| compound | symmetry | theory | shifted charge neutrality level (CNL) relative to the CBM [eV] |
|---|---|---|---|
| Zn3TeSe2 | Cc, no. 9 | derived from HSE06 and from an estimate of the branch point (r2SCAN) | -0.935 |
| SrP3 | C2/m, no. 12 | derived from HSE06 and from an estimate of the branch point (r2SCAN+rVV10) | -0.918 |